Simulation summary

- Ga2AsSb (P3m1), (11-20) surface, 4.2 Å film: r2SCAN electron affinity χ 3.74 eV
- BaCdPF (P4/nmm), (100) surface, 8.7 Å film: PBE electron affinity χ 2.55 eV
- rutile TiO2 (P42/mnm), (100) surface, 11.5 Å film: RPBE electron affinity χ 5.36 eV; vs expt.: TiO2 (rutile, P42/mnm): electron affinity = 4 eV (single crystal, derived from Au barrier height, assuming effective mass 9 m0, Au Schottky barrier)
- PbHgTe2 (R3m), sheet, 3 layers: SCAN (remark: doubtful) electron affinity χ 4.92 eV
- ordered Hf₀.₅Zr₀.₅O₂ (Pc), (010) surface, 5.0 Å film: PBE+rVV10L electron affinity χ 3.80 eV
- GaAlNAs (R3m), (11-20) surface, 7.1 Å film: r2SCAN electron affinity χ 4.46 eV
- CuPt-ordered GaP₀.₅As₀.₅, (11-20) surface, 8.0 Å film: PBE electron affinity χ 3.97 eV
- BAs (P6₃/mmc), ultrathin sheet, 3 layers: rev-vdW-DF2 electron affinity χ 5.05 eV
- InN (indium nitride), (110) slab, about 11 Å thick, with Sc for the outermost In: LAK electron affinity χ 2.76 eV
- ordered Mg₀.₅Cd₀.₅Cl₂ (C2/m), ultrathin sheet, 3 layers: HSE06 electron affinity χ 3.38 eV
- CrBr₃ (chromium bromide), ultrathin sheet: PBE electron affinity χ 4.48 eV
- MoSSe (P63mc), sheet, 3 layers: PBE+D3(BJ) (remark: doubtful) electron affinity χ 3.60 eV
- HfO2, (001) film, about 8 Å thick, with Se for the outermost O: PBE electron affinity χ 4.72 eV
- Cd2SeS (Pmn21), (100) surface, 6.4 Å film: AM05 electron affinity χ 3.78 eV
- WZ InP, (11-20) surface, 8.4 Å film: vdW-DF-cx electron affinity χ 3.77 eV; vs expt.: InP (F-43m): electron affinity = 4.4 eV (approximate value)
- Y₂O₃ (yttrium oxide) (R-3c), (0001) surface, 7.6 Å film: PBE electron affinity χ 1.35 eV; vs expt.: Y2O3 (Ia-3): electron affinity = 1.84 eV